Ga2 In2 P1 Sb3 (R-3m, #166), (11-20) slab, 7.9 Å thin film by DFT-r2SCAN -> calculated energy band gap 0.0 eV
Ni5 Sc4 Zr1 (P4/mmm, #123), (101) slab, 9.2 Å thin film by DFT-HSE06 -> density of states within about 0.2 eV of the Fermi energy 0.508 states/eV per atom